crystal	space group	system	theory	remark	result
monoclinic hafnium(IV) oxide	-	W_i, net magnetization 1 μB (q = -1), 0 μB (q = -2)	r2SCAN	the host also self-traps holes; such energies were too low in their lab check	vertical emission energy if radiative (hole capture at charge -2) 3.56 eV
rhombohedral ZnInGaO4 (IGZO)	R3m	Fe_Zn, modeled as ordered, net defect charge +2 e, 2S = 4, defects at 1 × 10²⁶ m⁻³, scattering by free carriers omitted	HSE06 (partly with r²SCAN force constants) + T-matrix and Boltzmann transport	the same calculation in r2SCAN missed its lab check on dopants that give free carriers; the defect's scattering is probably a little low; leaves out scattering by the defect's spin or reorientation; the real, disordered material conducts heat much less well	mean phonon-defect scattering rate from the force-constant change alone (0.5 THz) 0.026 ns⁻¹; mean phonon-defect scattering rate from the force-constant change alone (1.5 THz) 3.1 ns⁻¹
bare Ru(0001)	-	C atom (bonded to 3 H and Al) of intact adsorbed AlMeCl2, coverage 0.99 per nm²	PBEsol ΔSCF on r²SCAN+rVV10 geometries	not checked against measurements; at best metastable, as a reacted form is lower	core-level C 1s binding-energy shift (relative to C bonded to 3 H and Al in gaseous AlMeCl2, after adding the adsorbate-free surface's work function) -2.36 eV
bare α-Al2O3(0001)	-	Si atom (in Cl3Si; bonded to 3 Cl) of the adsorbed product of the step SiCl3* → SiCl2* + Cl* (earlier: Si2Cl6 dissociates at its bond to SiCl3; SiCl3 = trichlorosilyl), coverage 0.73 per nm²	r²SCAN+rVV10	the product may have lower forms	shortest bond length Si-Cl 2.09 Å; longest bond length Si-Cl 2.40 Å; height above the adsorbate-free surface's top heavy atom 2.7 Å
quartz (silicon(IV) oxide)	P3_221	C_O-Li_i pair, net spin moment: 1 μB for charge +2, 2 μB for charge +1, metastable defect configuration for charge +1	HISS	one charge is never the lowest (negative U); the pair isn't bound at some charges; one vibration describes it poorly; such values missed their lab check	Huang Rhys factor (charge +2, from the geometry of charge +1) 58; effective phonon energy (charge +2, along the +2/+1 configuration coordinate) 33 meV; effective phonon energy (charge +1, along the +2/+1 configuration coordinate) 21 meV; emission width at 0 K (hole capture at charge +1) 0.51 eV
O3 on fluorinated r-GeO2(110) with terminal and bridging F densities of 5.6 and 5.6 nm⁻²	-	non-dissociative adsorption, θ = 0.93 nm⁻²	r²SCAN+rVV10	not checked against measurements; depends on the slab's thickness	adsorption energy (negative if bound) -0.28 eV
NH2 on H-terminated 4H-SiC(000-1), all top-layer C dangling bonds capped by H	-	coverage 1.02 per nm², reacted: NH3 (with H from the surface, unbound)	rev-vdW-DF2//r²SCAN+rVV10	not checked against measurements; other products may be lower	reactive adsorption energy from the gas (negative if exothermic) -0.75 eV
hydroxylated anatase TiO2(001) slab with 4.7 terminally bound OH per nm² of surface	-	O atom (in C8H19O3Ti; bonded to H and Ti, and to Ti of the surface; donating an H bond to O) of the adsorbed product of the step O-Ti(OtBu)3* + H2O → O-Ti(OH)(OtBu)2* + tBuOH (earlier: Ti(OtBu)4 binds at O-H and loses OtBu as tBuOH), adsorbed at an areal density of 0.78/nm²	PBEsol ΔSCF on r²SCAN+rVV10 geometries	its lab check passed, but had no case like this; the real surface's full reconstruction is left out; the product may have lower forms	core-level O 1s binding energy (from the vacuum level of the adsorbate-free surface, calibrated to one measured line) 536.82 eV; core-level O 1s binding-energy shift (relative to the substrate's own line) 1.14 eV
AgLaP2Se6 monolayer isostructural with monolayer CuInP2S6	-	polarization down, relaxed from polar initial positions	PBEsol with spin-orbit coupling	not checked against measurements	computed band gap 1.57 eV
diamond cubic elemental silicon	Fd-3m	Te_Si-H_i pair, global-minimum configuration found for each charge state	HSE06	-	relaxation volume (charge +1, Fermi level at the valence band top) 15.7 Å³; relaxation volume (charge +1, Fermi level at the conduction band bottom) 12.9 Å³; slope of the formation energy with tensile biaxial strain in the (001) plane (charge +1, Fermi level at the valence band top) -121 meV/%; slope of the formation energy with tensile strain under uniaxial stress along [110] (charge +1, Fermi level at the valence band top, minimum over orientations) -68 meV/%; slope of the formation energy with tensile strain under uniaxial stress along [110] (charge +1, Fermi level at the valence band top, maximum over orientations) -45 meV/%
B3 aluminium arsenide	-	vacancy-assisted diffusion of substitutional hafnium on aluminum sites, path: the lowest for long-range travel, charge -2	r2SCAN	it may have changed its form; not checked against measurements	migration barrier at +2% biaxial strain in the (001) plane in the most favourable orientation 1.718 eV
diamond-cubic Ge	Fd-3m	Hg on Ge's site, at the measured lattice, charge 0, spin 1, about C3v symmetry, nucleus: Ge with 4 Ge at 2.43 to 2.46 Å, 3.99 Å from the atom with the most spin, mean of 3 alike	HSE06	the ground state is unsure; probably depends on the cell's size; sensitive to the k-mesh; the isotropic part lacks core polarization	principal ⁷³Ge hyperfine value (smallest in size) -0.25 MHz; principal ⁷³Ge hyperfine value (middle in size) -0.41 MHz; principal ⁷³Ge hyperfine value (largest in size) -1.77 MHz
hexagonal La2O3	P-3m1	Si on La's site next to Sr on La's site, charge -2, atom: Si with 3 O at 1.71 to 1.82 Å, part of the defect	r²SCAN ΔSCF	such values missed their lab check; the frozen core may make Si's shifts 10 to 20% too large	core-level Si 2p binding-energy shift (relative to Si on La's site at charge +1) -1.78 eV; initial-state part of the Si 2p shift (relative to Si on La's site at charge +1) -1.19 eV; final-state (screening) part of the Si 2p shift (relative to Si on La's site at charge +1) -0.59 eV
amorphous In2O3	-	metal with a share of the trapped electrons at interstitial H (charge -1; with two electrons trapped on metals)	r²SCAN ΔSCF	not checked against measurements; a learned potential made the glass; most sites may ionize in a larger cell; some sites aren't minima in HSE06; most sites include a lasting rearrangement of the glass; most sites are probably less stable than at charge +1	scatter (1σ) of the core-level In 3d binding-energy shift (over 63 sites where that is In) 0.21 eV
the aqueous oxidation of the Si-B bond of SiH2(OH)-BH3⁻ (a cluster model of boron-doped silicon) by H2O2 with HF	-	3 further explicit waters, etchant at 1 mol/L, its parts already together, one-step oxidation	PBE0-D3(BJ)/SMD//B3LYP-D4	this method missed its lab check; another of the molecules may react from a side branch more easily; B3LYP-D4 and ωB97M-V disagree, so the saddle may be misplaced	Gibbs energy barrier at 25 °C (largest rise from the reactants or any minimum reached first) 109.0 kJ/mol; log10 of the Eyring rate per bond in s⁻¹ (25 °C, 1 mol/L of preassociated etchant) -6.3
extra O atom at an interstitial site near the SiO2/Si3N4 interface	-	d = 1.5 Å from interface 2 into a-Si3N4, bonding: 3 Si (q = +2), 2 Si (q = -2)	HISS	one site in one model; includes a wider rearrangement of the stack; the defect moves or rebonds away from this site; its depth differs with its charge; the same calculation in HSE06 missed its lab check	effective correlation energy U (charge 0) 2.47 eV
free-standing (101) slab of tetragonal (P42/nmc) Hf0.5Zr0.5O2 with 6 cation layers	-	indexed on a 3.6 × 3.6 × 5.2 Å cell, Hf and Zr in alternate planes, with 2 H2O taken up on each face, doped with 1 Ge for Hf per 45 Å² cell, dopants in the middle layers	r²SCAN+rVV10	not checked against measurements; sensitive to the arrangement of H	mean change on doping in the bond vectors of cation layer 1 (counted from the face with the higher vacuum level before doping) 0.06 Å; mean change on doping in the bond vectors of cation layer 2 (counted from the face with the higher vacuum level before doping) 0.15 Å; mean change on doping in the bond vectors of cation layer 3 (counted from the face with the higher vacuum level before doping) 0.23 Å; mean change on doping in the bond vectors of cation layer 4 (counted from the face with the higher vacuum level before doping) 0.14 Å; mean change on doping in the bond vectors of cation layer 5 (counted from the face with the higher vacuum level before doping) 0.06 Å; mean change on doping in the bond vectors of cation layer 6 (counted from the face with the higher vacuum level before doping) 0.07 Å
Si3N4/Al0.25Ga0.75N (polar faces)	-	interstitial H (charge +1; 1.4 Å into the Al0.25Ga0.75N from the interface at the metal face (0001) of Al0.25Ga0.75N; nearest its centre are H at 0.0 Å, N at 1.0 Å and Ga at 2.0 Å) in a stack	PBEsol on HSE06 geometries	atoms' shifts narrowly missed their lab check; one small model of the interface	initial-state N 1s binding-energy shift caused by the defect (mean over 2 atoms 3.2 Å from the defect's centre) 0.46 eV; initial-state Ga 2p binding-energy shift caused by the defect (one atom 3.2 Å from the defect's centre) 0.42 eV; initial-state Al 2p binding-energy shift caused by the defect (one atom 3.3 Å from the defect's centre) 0.41 eV
hexagonal gallium mononitride	-	B_Ga-Zn_Ga pair, charge 0, spin 1/2, about C1 symmetry, nucleus: Zn with 4 N at 2.01 to 2.14 Å, part of the defect, 3.83 Å from the atom with the most spin	r²SCAN on HSE06 geometries	the isotropic part lacks core polarization	isotropic ⁶⁷Zn hyperfine coupling a -0.84 MHz; axial ⁶⁷Zn hyperfine coupling b (A∥ = a + 2b) 0.13 MHz
decomposition of adsorbed SiI3N(C(CH3)(NCH(CH3)2))(CH(CH3)2) to adsorbed SiI2N(C(CH3)(NCH(CH3)2))(CH(CH3)2) and an adsorbed iodine atom on the Co/Si-terminated (110) surface of CoSi2	-	-	harmonic transition-state theory on r²SCAN+rVV10//rev-vdW-DF2	the same calculation in rev-vdW-DF2 missed its lab check on barriers; further bonds break past the saddle	log10 of the backward rate constant in s⁻¹ (300 °C, per site at unit coverages) -9.2; log10 of the reaction probability per collision from the gas (300 °C) -0.7
amorphous In-Ga oxide (In:Ga = 1:5)	-	O vacancy holding one H (charge 0; as H on metal; the missing O was bonded to 3 Ga; nearest metals Ga at 1.9 Å, Ga at 1.9 Å, Ga at 2.5 Å, Ga at 3.3 Å and Ga at 3.5 Å)	r2SCAN	not checked against measurements; a learned potential made the glass; this form is never the stable one in HSE06	standard deviation of the whole ESR pattern from In, Ga and H hyperfine splittings 95.4 mT; standard deviation of the whole ESR pattern from In, Ga and H hyperfine splittings (without the nucleus that adds most) 11.9 mT; participation ratio of the spin (as a share of a cell of about 180 atoms) 0.032
O-precovered Mo(110) (10.7 O per nm²) with adsorbed CH3O	-	in-plane cell area 1.12 nm²	rev-vdW-DF2	this method missed its lab check on clean surfaces; the layer rearranges into a lower form than its reference; the layer has a lower arrangement that the search missed	formation energy (against CH4(g), H2O(g) and H2(g)) -0.67 eV; change in adsorption energy from the clean surface (positive if weaker) -0.13 eV
pristine Ir(111)	-	C atom (bonded to O and 2 C, and to Ir of the surface; C-O 1.40 Å, C-C 1.44 to 1.50 Å, C-surface Ir 2.19 Å) of intact adsorbed Ir(acac)3, adsorbed at an areal density of 0.63/nm²	PBEsol ΔSCF on r²SCAN+rVV10 geometries	its lab check passed, but had no case like this	core-level C 1s binding energy (from the Fermi level, calibrated to one measured line) 285.86 eV
amorphous In-Zn oxide (In:Zn = 1:2)	-	In atom (bonded to 6 O; 3.12 Å from the defect) at an O vacancy with one H 4.2 Å away (charge -1; as H on metal; the missing O was bonded to 2 In and 2 Zn; the metals nearest to the vacant site are In at 1.6 Å, Zn at 2.0 Å, Zn at 2.5 Å, In at 3.1 Å and Zn at 3.3 Å)	HSE06 on r²SCAN geometries	such values missed their lab check, which had only other elements; a learned potential made the glass; it may ionize in a larger cell; metals trap two of the electrons, and in HSE06 such forms are almost never as stable as charge +1	quadrupole coupling C_Q of ¹¹⁵In 176 MHz